According to DFT-PBEsol, wurtz-stannite Ag₂CdS₄Si (-1.2% equibiaxial strain in (010)) has an E_strain of 1.484 meV atom⁻¹ and a mean in-plane stress σ_∥ (positive = tensile) of -0.907 GPa.